Computed values

According to r2SCAN, ScSe2(20-1) surface in C2/m, No. 12 (top layer Se, then ScSe) has a calculated surface electronic gap of 0.41 eV.

According to r2SCAN, NNiOSc(001) surface in P4/mmm, No. 123 (top layer ScN, then NiO, from the bulk band edges) has an E_vac − E_VBM of 3.53 eV.

According to r²SCAN with HSE06 band edges, the Pd_Ba defect in BaO6PdTe in P312, No. 149 (remark: further charges may be stable) has an unpaired-electron count n_unp at a net charge of 0 of 2, an unpaired-electron count n_unp at a net charge of -1 of 1 and an unpaired-electron count n_unp at a net charge of -2 of 0.00.

According to HSE06, the V_Zr defect in N2O3Zr3 in Cm, No. 8 (at (0, 0, 0), Wyckoff 2a) has a (2+/+) thermodynamic transition level above the valence band edge of 0.91 eV and a (2+/+) thermodynamic transition level below the conduction band edge of 2.97 eV.

According to r²SCAN+rVV10, Cl6Cs2Ir(111) surface in Fm-3m, No. 225 (top layer Cs, then 3 Cl, from the bulk band edges) has an electron affinity χ of 5.71 eV.

At the HSE06 level, K on Sn's site next to a vacancy of Sn in α-SnO in P4/nmm shows a pair binding energy for E_F at the VBM (energy released on pairing) of -0.12 eV, a pair binding energy for E_F at midgap (energy released on pairing) of -0.12 eV, a pair binding energy for E_F at the CBM (energy released on pairing) of -0.12 eV and a pair binding energy for neutral pair from neutral constituents (energy released on pairing) of -0.12 eV.

According to r²SCAN+U, AlF5Mn(001) surface in Cmcm, No. 63 (top layer half a plane of AlF, then 2 F) has a magnetization integrated within the sphere around each topmost Mn atom of 4.17 Bohr magnetons.

According to r²SCAN+rVV10, a neutral H vacancy in CH7CuN9 in C2/c (site 8f at 0.19 0.14 0.37, H-rich) has an energy of formation of 2.43 eV.

According to r²SCAN+rVV10, Bi4PbTe7(0001) surface in P-3m1, No. 164 (top layer Te, then Bi, Te and Bi and, on the other side, top layer Te, then Bi, Te and Pb) has an average surface formation energy of 0.16 J m⁻², a cleavage energy of 19.5 meV/Å² and an average tensile surface stress (τ_11 + τ_22)/2 of 0.2 N/m.

According to r2SCAN, Th3Tl5(110) surface in Cmcm, No. 63 (top layer half a plane of Tl, then Th) has an outward displacement of the outermost Tl atoms relative to the slab centre of -0.27 angstrom.

At the r2SCAN level, CCoGd(100) surface in P42/mmc, No. 131 (top layer half a plane of Gd2C, then Co2C) shows a scalar surface stress ½ Tr f (positive if tensile) of 1.4 N/m.

According to DD-RSH-CAM, the V_O defect in BeSeO3·H2O in P212121, No. 19 (at (0.23, 0.42, 0.14), Wyckoff 4a) (remark: further charges may be stable) has a (2+/0) thermodynamic transition level above the valence band edge of 4.01 eV and a (2+/0) thermodynamic transition level below the conduction band edge of 4.89 eV.

At the r²SCAN with HSE06 band edges level, the N_Al defect in ordered Ga0.75Al0.25N in Cm, No. 8 shows an unpaired-electron count n_unp at a net charge of +2 of 0.00, an unpaired-electron count n_unp at a net charge of +1 of 1, an unpaired-electron count n_unp at a net charge of 0 of 0.00, an unpaired-electron count n_unp at a net charge of -1 of 1 and an unpaired-electron count n_unp at a net charge of -2 of 0.00.

At the r²SCAN with HSE06 band edges level, O vacancy in SrO3 in Aea2 (site 4a at 0 0 0.47, in equilibrium with the phases into which the crystal would decompose) (remark: further charges may be stable; From another starting structure this defect rearranged the whole cell, so a lower form exists, its energies are upper limits, and its levels may be wrong) shows a defect formation energy ΔH_D,q (q = 0, E_F = E_V) of 0.33 eV.

At the r²SCAN+rVV10 with HSE06 band edges level, the Sb_Se defect in gamma-InSe in R3m, No. 160 (under growth conditions most conducive to the defect, on the 3a site at (0, 0, 0.28)) shows a formation energy with the Fermi level at midgap of 0.93 eV.

At the r2SCAN level, CaSnSr(100) surface in Pnma, No. 62 (top layer Sr, then Ca) shows a scalar surface stress ½ Tr f (positive if tensile) of 0.6 N/m.

At the r2SCAN level, a neutral Ba vacancy in rhombohedral BaBiO3 in R-3 (Ba-rich) shows a net magnetic moment change Δμ of 0.0 Bohr magnetons.

According to HSE06, BiSb7Te12(001) surface in C2/m, No. 12 (top layer 8 Te, then BiSb7, from the bulk band edges) has an E_vac − E_VBM of 4.79 eV.

According to r²SCAN+rVV10, BiPtSi in R-3m, No. 166 has a monolayer strain on release from the crystal of -0.9 %, a bulk layer spacing d of 9.21 angstrom and a minimum interlayer atom–atom distance of 3.60 angstrom.

At the r²SCAN+rVV10 level, the neutral V_Hg defect in Hg2MgSSe2 in Cmc21, No. 36 (under mercury-rich conditions) shows a net magnetic moment change Δμ of 0.0 Bohr magnetons.

According to PBE0, a Si_Hf-O_i pair in ordered Hf0.5Zr0.5O2 in Pc, No. 7 (compositionally ordered alloy) has a metastable (2+/+) thermodynamic transition level above the valence band edge of 1.67 eV and a metastable (+/0) thermodynamic transition level above the valence band edge of 1.60 eV.

At the HSE06 level, BaMo2O8Zn(01-12) surface in P-3m1, No. 164 (top layer 2 O, then O, from the bulk band edges) shows an electron affinity χ of 3.05 eV.

At the PBE0 level, a Hf_Al-V_N pair in w-AlN (remark: Hf_Al–v_N(+4) may not be converged; at or just beyond a band edge in HSE06) shows a (4+/3+) thermodynamic transition level above the valence band edge of 0.24 eV and a (4+/3+) thermodynamic transition level below the conduction band edge of 6.09 eV.

According to r²SCAN with HSE06 band edges, the V_S defect in ordered ZnSe0.875S0.125 in F-43m, No. 216 (in the growth environment that most promotes this defect) has a defect formation energy ΔH_D,q (q = +2, E_F = E_V) of -0.71 eV, a defect formation energy ΔH_D,q (q = +1, E_F = E_V) of 1.19 eV and a defect formation energy ΔH_D,q (q = 0, E_F = E_V) of 2.15 eV.